DFT (r2SCAN) gives the (010) facet of EuPdIn2 [Cmcm] (outermost layer Eu, subsurface 2 In) a change in distance of the outermost Eu atoms from the slab midplane on relaxation of -0.07 Å.